Computed values

1. amorphous InGaZnO₄ with a low mass density of 4.75 g cm⁻³, O atom (bonded to 1 Ga and 2 Zn; 3.21 Å from the defect) at interstitial H (charge +1; as a hydroxyl; nearest metals Zn at 2.3 Å, Zn at 2.4 Å, In at 2.6 Å, Zn at 2.7 Å and Ga at 2.9 Å): LAK on r2SCAN geometries (remark: such values missed their lab check; a learned potential made the glass; the sign means little, as η is near 1) quadrupole coupling C_Q of ¹⁷O -4.56 MHz